Simulation summary

PET-OMAD-S (machine-learned potential) predicts that Ti<sub>2</sub>TaMo<sub>3</sub> [Cmmm] (+2% strain along the [100] axis, no transverse cell relaxation) has a lowest zone-centre optic mode frequency (negative when imaginary) of 114.4 1/cm.
MS2 predicts that Ag3TaSe2Te2 [Cmm2] has a m<sub>e</sub>* of 0.99 m0.